First-principles data

ordered Sc$_{0.6}$In$_{0.2}$Al$_{0.2}$N in #107, (110) facet, t$_{film}$ = 4.5 Å by PET-OMat-S (machine-learned potential) -> E$_{surf}$ 0.93 J m-2
Pb$_{3}$SnSeTe$_{3}$ in #123, (110) facet, t$_{film}$ = 16.1 Å by r²SCAN (remark: doubtful: it includes the strain energy of another functional's geometry) -> E$_{surf}$ 0.14 J m-2